Calculations on GaPt4Ba2Sb3 (#115) with r2SCAN yield a Ba quadrupolar asymmetry parameter ηQ of 0.26.
With r2SCAN, we obtain for Pt8Pd2Ge (#12) a Pd quadrupolar asymmetry parameter ηQ of 0.18.
Calculations on VCo2Pt2 (Cmcm) with r2SCAN yield a V quadrupolar asymmetry parameter ηQ of 0.46.
With r2SCAN, we obtain for Hf3NiPdAuAl3 (P-6) a Hf quadrupolar asymmetry parameter ηQ of 0.83.
Calculations on Ir2CoFe (#123) with r2SCAN yield a Fe quadrupolar asymmetry parameter ηQ of 0.80.
Calculations on PtPdCo (#12) with r2SCAN yield a Pd quadrupolar asymmetry parameter ηQ of 0.14.
Calculations on Y3RhPt2InSn2 (Amm2) with r2SCAN yield a Sn quadrupolar asymmetry parameter ηQ of 0.13.
With r2SCAN, we obtain for Hf3Au4Si2 (P-62m) a Hf quadrupolar asymmetry parameter ηQ of 0.98 and a Vzz(Si) of -1.47 ×10²¹ V/m².
With r2SCAN, we obtain for MoNi2Pt6 (C2/m) a Mo quadrupolar asymmetry parameter ηQ of 0.13.
With r2SCAN, we obtain for IrMnY (#74) an Y quadrupolar asymmetry parameter ηQ of 0.26.
Calculations on Sn4PtPdCa2 (#38) with r2SCAN yield a Pd quadrupolar asymmetry parameter ηQ of 0.59, a Vzz(Pt) of -7.48 ×10²¹ V/m² and a Pt quadrupolar asymmetry parameter ηQ of 0.35.
Calculations on Au9Ca3Si2 (#58) with r2SCAN yield a Si quadrupolar asymmetry parameter ηQ of 0.17.
With r2SCAN, we obtain for PtNiBa6 (#163) a Ba quadrupolar asymmetry parameter ηQ of 0.34 and a Vzz(Ni) of -0.16 ×10²¹ V/m².
Calculations on AcCrOsO6 (P312) with r2SCAN+U yield a Cr quadrupolar asymmetry parameter ηQ of 0.20.
With r2SCAN, we obtain for In4PtNiSr2 (#38) a Ni quadrupolar asymmetry parameter ηQ of 0.11, a Vzz(Pt) of 17.2 ×10²¹ V/m² and a Pt quadrupolar asymmetry parameter ηQ of 0.25.
With r2SCAN, we obtain for Pt2NiCo (#47) a Co quadrupolar asymmetry parameter ηQ of 0.59 and a Ni quadrupolar asymmetry parameter ηQ of 0.24.
Calculations on MgMnIr2 (P4/mmm) with r2SCAN yield a Mg quadrupolar asymmetry parameter ηQ of 0.92, a magnitude of the Mg quadrupole coupling constant of 0.195 MHz and a highest Mg NQR frequency of 0.052 MHz.
Calculations on BiPt4Pd4 (#139) with r2SCAN yield a Pd quadrupolar asymmetry parameter ηQ of 0.38, a Vzz(Pt) of 6.02 ×10²¹ V/m² and a Pt quadrupolar asymmetry parameter ηQ of 0.48.
With r2SCAN, we obtain for Li3AuHg2In3 (P-62m) a Hg quadrupolar asymmetry parameter ηQ of 0.00, a magnitude of the Hg quadrupole coupling constant of 315 MHz and a highest Hg NQR frequency of 157 MHz.
With r2SCAN, we obtain for Cu3Au2Si (Cm) a Si quadrupolar asymmetry parameter ηQ of 0.07.
Calculations on LaIrIn (C2/m) with r2SCAN yield a La quadrupolar asymmetry parameter ηQ of 0.58, a Vzz(Ir) of 47.4 ×10²¹ V/m² and an Ir quadrupolar asymmetry parameter ηQ of 0.53.
Calculations on Li6NI3 (I4/m) with r2SCAN yield a N quadrupolar asymmetry parameter ηQ of 0.00.
With r2SCAN+U, we obtain for NiIr2F8 (C2/m) a Ni quadrupolar asymmetry parameter ηQ of 0.07, a Vzz(Ir) of -25.7 ×10²¹ V/m² and an Ir quadrupolar asymmetry parameter ηQ of 0.76.
Calculations on InAu6La (#25) with r2SCAN yield a La quadrupolar asymmetry parameter ηQ of 0.19.
Calculations on IrCo4Fe3 (#123) with r2SCAN yield a Co quadrupolar asymmetry parameter ηQ of 0.13, a Vzz(Ir) of 1.99 ×10²¹ V/m² and an Ir quadrupolar asymmetry parameter ηQ of 0.00.
With r2SCAN, we obtain for LiMgIrO4 (Imma) a Li quadrupolar asymmetry parameter ηQ of 0.04.
With r2SCAN+U, we obtain for IrMnO4 (#109) a Mn quadrupolar asymmetry parameter ηQ of 0.83, a Vzz(Ir) of -13.6 ×10²¹ V/m² and an Ir quadrupolar asymmetry parameter ηQ of 0.49.
With r2SCAN, we obtain for Ga4Ir3CoCa2 (#115) a Co quadrupolar asymmetry parameter ηQ of 0.11.
With r2SCAN, we obtain for PtRuMnTa (#47) a Ta quadrupolar asymmetry parameter ηQ of 0.45 and a Mn quadrupolar asymmetry parameter ηQ of 0.63.
Calculations on Zn6AgPtSr2 (#12) with r2SCAN yield an Ag quadrupolar asymmetry parameter ηQ of 0.10.
With r2SCAN, we obtain for IrNi6W (#69) a W quadrupolar asymmetry parameter ηQ of 0.18, a Vzz(Ir) of 7.14 ×10²¹ V/m², an Ir quadrupolar asymmetry parameter ηQ of 0.64, a magnitude of the Ir quadrupole coupling constant of 141 MHz and a highest Ir NQR frequency of 75.1 MHz.
With r2SCAN, we obtain for GaPtRuMg (#47) a Ru quadrupolar asymmetry parameter ηQ of 0.51.